compound & case & functional & remark & reaction energy ΔE of the surface conversion [eV] \\
\hline
clean amorphous Al₂O₃ surface & reaction Al* + BCl3(g) → [1 B in Al's place]* + AlCl3(g) at a top Al atom (originally bonded to 3 O), lateral cell area of 1.11 nm² & RPBE//r²SCAN+rVV10 & not checked against measurements; one patch of a glass that a learned potential made & -1.54 \\
ZnO(101̄0) (wurtzite, P6_3mc, bare surface) & reaction Zn* + B(CH3)3(g) → [1 B in Zn's place, with 1 CH3 adsorbed]* + Zn(CH3)2(g) at a top Zn atom (originally bonded to 3 O), lateral cell area of 1.34 nm² & RPBE//r²SCAN+rVV10 & not checked against measurements & -1.32 \\
clean Cu₂O(111) surface & reaction Cu* + WCl6(g) → [1 W in Cu's place, with 5 Cl adsorbed]* + CuCl(g) at a top Cu atom (originally bonded to 1 O), lateral cell area of 1.24 nm² & HSE06-D3(BJ)//r²SCAN+rVV10 & not checked against measurements; a state may be metastable; its electronic state is in doubt; the new atom lies far from the old one's site & -4.39 \\
adsorbate-free β-Ga₂O₃(010) & reaction Ga* + NbCl5(g) → [1 Nb in Ga's place, with 2 Cl adsorbed]* + GaCl3(g) at a top Ga atom (originally bonded to 3 O), lateral cell area of 1.37 nm² & RPBE//r²SCAN+rVV10 & not checked against measurements; the surface is metastable, as it has a lower form & -4.10 \\
clean MgO(100) surface & reaction Mg* + Al(CH3)3(g) → [1 Al in Mg's place, with 1 CH3 adsorbed]* + Mg(CH3)2(g) at a top Mg atom (originally bonded to 5 O), lateral cell area of 1.41 nm² & RPBE//r²SCAN+rVV10 & not checked against measurements & 1.19 \\
clean In₂O₃(111) slab with the bixbyite structure & reaction In* + BF3(g) → [1 B in In's place]* + InF3(g) at a top In atom (originally bonded to 5 O), lateral cell area of 1.78 nm² & rev-vdW-DF2//r²SCAN+rVV10 & not checked against measurements & 3.42 \\
clean TiO₂(110) (rutile) & reaction Ti* + SiF4(g) → [1 Si in Ti's place]* + TiF4(g) at a top Ti atom (originally bonded to 5 O), lateral cell area of 1.15 nm² & r²SCAN+rVV10 & not checked against measurements; sensitive to the slab's thickness & 1.15 \\
HfO₂(1̄11) (monoclinic phase, bare surface) & reaction Hf* + 2 In(CH3)3(g) → [2 In in Hf's place, with 2 CH3 adsorbed]* + Hf(CH3)4(g) at a top Hf atom (originally bonded to 6 O), lateral cell area of 1.31 nm² & ωB97M-V//r²SCAN+rVV10 & not checked against measurements & 2.73 \\
clean SnO₂(110) (rutile) & reaction Sn* + NbCl5(g) → [1 Nb in Sn's place, with 1 Cl adsorbed]* + SnCl4(g) at a top Sn atom (originally bonded to 5 O), lateral cell area of 1.29 nm² & rev-vdW-DF2//r²SCAN+rVV10 & not checked against measurements; sensitive to the slab's thickness & -1.92 \\
clean Y₂O₃(111) slab with the bixbyite structure & reaction Y* + ZrCl4(g) → [1 Zr in Y's place, with 1 Cl adsorbed]* + YCl3(g) at a top Y atom (originally bonded to 5 O), lateral cell area of 1.94 nm² & r²SCAN+rVV10 & not checked against measurements & -1.93 \\
bare (0001) surface of hexagonal La₂O₃ & reaction La* + MoF6(g) → [1 Mo in La's place, with 3 F adsorbed]* + LaF3(g) at a top La atom (originally bonded to 6 O), lateral cell area of 1.20 nm² & HSE06-D3(BJ)//r²SCAN+rVV10 & not checked against measurements & -4.60 \\
clean CuO(111) surface & reaction Cu* + SiCl4(g) → [1 Si in Cu's place, with 2 Cl adsorbed]* + CuCl2(g) at a top Cu atom (originally bonded to 3 O), lateral cell area of 1.39 nm² & rev-vdW-DF2//r²SCAN+rVV10 & not checked against measurements; another spin state is close in energy; electrons also move or pair; its electronic state is in doubt; r2SCAN+rVV10 distorts this crystal's cell & -1.66 \\
bare NiO(100) & reaction Ni* + TiF4(g) → [1 Ti in Ni's place, with 2 F adsorbed]* + NiF2(g) at a top Ni atom (originally bonded to 5 O), 1.38 nm² cell & RPBE//r²SCAN+rVV10 & not checked against measurements & 1.89 \\
bare Cr2O3(01-12) & reaction Cr* + SiCl4(g) → [1 Si in Cr's place, with 1 Cl adsorbed]* + CrCl3(g) at a top Cr atom (originally bonded to 5 O), 1.32 nm² cell & r²SCAN+rVV10 & not checked against measurements & 0.43 \\
amorphous SiO₂ (1.4 free OH per nm²) & reaction Si* + ZrCl4(g) → [1 Zr in Si's place]* + SiCl4(g) at a top Si atom (originally bonded to 4 O), lateral cell area of 1.45 nm² & ωB97M-V//r²SCAN+rVV10 & not checked against measurements; one patch of a glass that a learned potential made; the site is in a strained three-membered ring; the surface is metastable, as it has a lower form & 0.80 \\
ZrO₂(1̄11) (monoclinic phase, bare surface) & reaction Zr* + TiCl4(g) → [1 Ti in Zr's place]* + ZrCl4(g) at a top Zr atom (originally bonded to 6 O), lateral cell area of 1.33 nm² & ωB97M-V//r²SCAN+rVV10 & not checked against measurements & 0.74 \\